| Formula | Symmetry | Functional | Result |
|---|---|---|---|
| Ti₂TaNi₂PdGe₃ | Amm2 | DFT-PBEsol | mean distance from Ni to its 4 nearest neighbours 2.385 Å |
| Ni3PdPt2Si3 | Amm2 | DFT-PBE | mean distance from Ni to its 4 nearest neighbours 2.562 Å |
| Co₃FeNi₂P₄ | Pm | DFT-PBE | mean distance from Ni to its 4 nearest neighbours 2.261 Å; mean distance from Fe to its 4 nearest neighbours 2.160 Å |
| Co₂Ni₂HfZrSi₄ | C222 | DFT-PBEsol | mean distance from Ni to its 4 nearest neighbours 2.236 Å |